{"formula": "cesium sodium gadolinium phosphide (Cs2NaGdP2)", "sg": "Ibam", "xc": "r²SCAN+rVV10", "average on-site plus induced spin moment μs per Gd [Bohr magnetons]": 7}
{"formula": "rubidium lithium beryllium fluoride (RbLiBeF4)", "sg": "P63", "xc": "r²SCAN", "Be–F nearest-neighbor distance [Å]": 1.55, "Li–F nearest-neighbor distance [Å]": 1.84, "Rb–F nearest-neighbor distance [Å]": 2.91}
{"formula": "intermetallic Sr3Pt8Au", "sg": "R3m", "xc": "r²SCAN", "reflectance at 450 nm [%]": 52, "reflectance at 550 nm [%]": 57, "reflectance at 633 nm [%]": 59, "reflectance at 650 nm [%]": 60}
{"formula": "indium gallium oxide (In2Ga4O9)", "sg": "P-3c1", "xc": "r²SCAN", "density-of-states mass of conduction electrons [m₀]": 0.23, "effective density of states for electrons at T = 300 K [per cm³]": 2.7e+18, "splitting between the lowest and second-lowest conduction bands [eV]": 1.42, "hole effective mass [m₀]": 4.1, "mdh* [m₀]": 13, "valence-band effective DOS at 300 K [per cm³]": 1.2e+21}
{"formula": "intermetallic RhPd2Pt8", "sg": "C2/m", "xc": "r²SCAN", "⟨q_Bader⟩(Rh) [e]": 0.33, "⟨q_Bader⟩(Pd) [e]": 0.14, "⟨q_Bader⟩(Pt) [e]": -0.08}
{"formula": "tantalum niobium boride (Ta11Nb4B20)", "sg": "Immm", "xc": "r²SCAN", "distance between nearest boron atoms [Å]": 1.79, "Ta–B nearest-neighbor distance [Å]": 2.36, "Nb–B nearest-neighbor distance [Å]": 2.45}
{"formula": "Cs2PbMgI6", "sg": "Fm-3m", "xc": "r²SCAN+SOC", "spin-orbit-induced spin splitting in the valence band [meV]": 0.00, "coefficient α of the SOC-induced valence-band spin splitting [eV Å]": 0.00, "spin splitting of the conduction band [meV]": 0.00, "spin-splitting coefficient α for conduction electrons [eV Å]": 0.00}
{"formula": "tetragonal YOF", "sg": "P4/nmm", "measured": "YOF (phase not stated): density = 5.18 g/cm³", "xc": "r²SCAN", "remark": "elastically unstable", "density [g/cc]": 5.01}
{"formula": "YRhPd4", "sg": "Cmmm", "xc": "r²SCAN", "computed band gap [eV]": 0.0}
{"formula": "Y2IrCu", "sg": "P4/mmm", "xc": "r²SCAN", "computed band gap [eV]": 0.0}
{"formula": "CoIr2", "sg": "C2/m", "xc": "r²SCAN", "C44 [GPa]": 157, "C55 [GPa]": 145, "C66 [GPa]": 126, "C15 [GPa]": -24.1, "C25 [GPa]": -2.6, "C35 [GPa]": 5.6}
{"formula": "intermetallic Mg3Ni2AuIn3", "sg": "P-62m", "xc": "r²SCAN", "Vzz(Mg) [×10²¹ V/m²]": -1.14, "asymmetry parameter of the electric field gradient at Mg": 0.39, "magnitude of CQ(Mg) [MHz]": 5.48, "position of the highest-frequency peak in the magnesium NQR spectrum [MHz]": 1.60, "Vzz(Ni) [×10²¹ V/m²]": 1.67, "asymmetry parameter of the electric field gradient at Ni": 0.00}